Calculated properties

Within DFT-HSE06, Zn on Ba's site in Ba2ZnBi2 (Ibam) is found to have a trap level E_t − E_v (0/-2) of 0.30 eV and a trap depth E_c − E_t (0/-2) of 0.26 eV.